Calculated properties

| crystal | space group | method | mean Bader charge (Ba) [e] | mean Bader charge (Hf) [e] | mean Bader charge (Ti) [e] | mean Bader charge (S) [e] |
|---|---|---|---|---|---|---|
| Ba2HfTiS6 | R-3m | r2SCAN | 1.58 | 2.21 | 1.89 | -1.21 |